Calculated properties

Hf₃RuIr₂ (Cmmm, #65) was studied in r²SCAN, where its PDOS(EF) of hafnium 5d orbitals per eV per atom of Hf equals 0.47, its PDOS(EF) of ruthenium 4d orbitals per eV per atom of Ru equals 0.52 and its PDOS(EF) of iridium 5d orbitals per eV per atom of Ir equals 0.52. La₄RuIr₂ (C2/m, #12) was studied in r²SCAN, where its elastic tensor component C11 equals 82.8 GPa, its elastic tensor component C12 equals 57.8 GPa, its elastic tensor component C13 equals 47.2 GPa, its elastic tensor component C22 equals 139 GPa, its elastic tensor component C23 equals 65.6 GPa and its elastic tensor component C33 equals 87.0 GPa. CsCeMnTe₃ (Cmcm, #63) was studied in r2SCAN+rVV10, where its dNN(Mn–Te) equals 2.70 angstrom, its dNN(Ce–Te) equals 3.18 angstrom and its dNN(Cs–Te) equals 3.82 angstrom. Ag₂Fe(BO₃)₂ (P1̄, #2) was studied in r2SCAN+U, where its oxygen 2p occupation number per atom equals 5.0 and its centroid of the occupied O 2p PDOS (EF = 0) equals -3.75 eV. Within r²SCAN, La₂SeF₄ (P4₂/mnm, #136) is found to have a fluorine 2p occupation number per atom of 5.5 and a mean energy of the filled fluorine 2p states measured from the valence band edge of -4.00 eV. Cs2ThI2Br4 (I4/mmm) was studied in HSE06, where its theoretical minimum vertical gap between the valence and conduction bands equals 4.48 eV, its theoretical band gap with SOC equals 4.19 eV and its theoretical minimum direct band gap with spin-orbit coupling equals 4.19 eV. Tl₂Cd₃Br₈ (C2/m, #12) was studied in r2SCAN+rVV10, where its energy above the convex hull equals 49 meV/atom, its cohesive energy per atom equals 2.57 eV/atom, its density ρ equals 5.32 g/cm^3 and its SOC-corrected formation energy equals -0.957 eV/atom. Na₂Ca₃PuO₆ (C2/m, #12) was studied in HSE06, where its theoretical band gap equals 3.47 eV.